Calculated properties

[HSE06 ΔSCF on r²SCAN geometries] indium gallium oxide (amorphous, 1 In per 5 Ga), Ga atom (with a share of the trapped electrons; neighbours O at 1.85, 1.98, 2.03 and 2.05 Å; nearest metal Ga at 2.55 Å; 2.21 Å from the defect) at an O vacancy holding one H (charge -1; as H on metal; the missing O was bonded to 3 Ga; nearest metals Ga at 2.1 Å, Ga at 2.2 Å, Ga at 2.3 Å, Ga at 3.1 Å and Ga at 3.7 Å) (remark: not checked against measurements; a learned potential made the glass; metals trap two of the electrons, and in HSE06 such forms are almost never as stable as charge +1; includes a lasting rearrangement of the glass; without the cell's charged background, about 0.2 eV higher per unit of positive charge): ΔEB(Ga 2p) with respect to the pristine-film Ga average = -0.45 eV
[LDA] Gd-doped polar orthorhombic Hf0.5Zr0.5O2 (Pca2₁) with Gd on 6.25% of cation sites and charge-compensating vacancies on 1.56% of O sites, (111) film, equibiaxial strain +3%, one SQS realization, cell contents Hf15Zr15Gd2O63 (remark: not checked against measurements; 4f levels left out): calculated electronic band gap (counting any defect levels) = 3.42 eV
[LAK on r²SCAN geometries] indium zinc oxide (amorphous, 2 In per 1 Zn), O atom (neighbours Zn at 2.01 Å (which has 4 O), In at 2.17 Å (6 O), In at 2.18 Å (5 O), In at 2.32 Å (6 O); 2.54 Å from the defect) at interstitial H (charge 0; as H on metal; nearest metals Zn at 1.7 Å, In at 2.3 Å, Zn at 2.4 Å, Zn at 2.6 Å and In at 3.2 Å) (remark: a learned potential made the glass; the structure isn't a minimum in HSE06; this form is never the stable one in HSE06): contact hyperfine parameter for O-17 = -32.9 MHz, smallest-magnitude ¹⁷O A-tensor principal component = -10.4 MHz, ¹⁷O HFC tensor principal value of intermediate magnitude = -10.5 MHz, largest-magnitude principal value of the ¹⁷O hyperfine tensor = -78.0 MHz
[PBEsol ΔSCF on HSE06 geometries] SiO2-covered Si(001) (model #2), Si atom (bonded to 1 H at 1.50 Å, 1 O at 1.74 Å and 3 Si at 2.39 to 2.50 Å; bonded to the added H; 0.8 Å into the Si from the interface) at interstitial H (charge -1; at the interface) in a stack (remark: atoms' shifts narrowly missed their lab check; one small model of the interface; the frozen core made Si's shifts 12% too large in test molecules): Si 2p binding energy shift with respect to the average in the interior of defect-free silicon = 0.11 eV, silicon 2p chemical shift excluding final-state screening, referred to the average photoemission line inside the Si without the defect = -0.21 eV, final-state shift ΔEFS(Si 2p) from the mean line inside defect-free Si = 0.32 eV